Calculations on Ho2ReB6 (space group Pbam) with r²SCAN yield a plasma frequency of 2.35 eV, a rms Fermi velocity of 3.54 ×10⁵ m/s, a resistivity times mean free path of 34.5 ×10⁻¹⁶ Ω m², a lowest plasma frequency of 1.29 eV, a highest plasma frequency of 3.37 eV and a resistivity times mean free path along best axis of 17.0 ×10⁻¹⁶ Ω m². Calculations on rhombohedral MgPd6Au8 intermetallic (space group R-3) with r²SCAN yield a plasma frequency of 4.26 eV, a rms Fermi velocity of 6.26 ×10⁵ m/s, a resistivity times mean free path of 17.9 ×10⁻¹⁶ Ω m², a lowest plasma frequency of 3.99 eV, a highest plasma frequency of 4.38 eV and a resistivity times mean free path along best axis of 16.9 ×10⁻¹⁶ Ω m². With r²SCAN, we obtain for Sr6Ga5N (space group R-3c) a plasma frequency of 1.80 eV, a rms Fermi velocity of 2.40 ×10⁵ m/s, a resistivity times mean free path of 40.9 ×10⁻¹⁶ Ω m², a lowest plasma frequency of 1.64 eV, a highest plasma frequency of 2.09 eV and a resistivity times mean free path along best axis of 32.9 ×10⁻¹⁶ Ω m². Calculations on rhombohedral Ta12Cr intermetallic (space group R-3m) with r²SCAN yield a plasma frequency of 2.38 eV, a rms Fermi velocity of 2.61 ×10⁵ m/s, a resistivity times mean free path of 25.4 ×10⁻¹⁶ Ω m², a lowest plasma frequency of 2.07 eV, a highest plasma frequency of 2.52 eV and a resistivity times mean free path along best axis of 25.0 ×10⁻¹⁶ Ω m².